Task: estimate the mTASK result for In substituting for Ge in Mg2YCu2Ge2 (R-3m) (1 in 8).
Answer: N(E) within ~0.4 eV of E_F 0.171 states/eV per atom

Q: What does r2SCAN+D3(BJ)-ATM give for tetragonal Nb5In (P4/mmm, no. 123)?
A: The N(E) within ~0.4 eV of E_F is 0.796 states/eV per atom.

Task: estimate the PBEsol result for a Hf-for-W substitution in hexagonal Nb4WC2N3 (P-6m2, no. 187) (1 in every 4 substituted).
Answer: N(E) within ~0.4 eV of E_F 0.356 states/eV per atom

Q: What does r2SCAN+SOC give for A15 Mo3Pt (Pm-3n)?
A: The N(E) within ~0.4 eV of E_F is 0.925 states/eV per atom.

Task: estimate the r²SCAN result for La2Cu2O5 (Pbam).
Answer: N(E) within ~0.4 eV of E_F 0.238 states/eV per atom

Task: estimate the r2SCAN+SOC result for a Lu-for-Y substitution in hexagonal Mg3Y3CuZnAl (P-6, no. 174) (1 in every 9 substituted).
Answer: N(E) within ~0.4 eV of E_F 0.684 states/eV per atom

Task: estimate the optB88-vdW result for orthorhombic ScCoSn4 (Fmmm, no. 69).
Answer: N(E) within ~0.4 eV of E_F 0.554 states/eV per atom

Task: estimate the r²SCAN result for a La-for-Y substitution in rhombohedral MgYSc2Zn4 (R-3m, no. 166) (14.3% La-doped).
Answer: N(E) within ~0.4 eV of E_F 0.594 states/eV per atom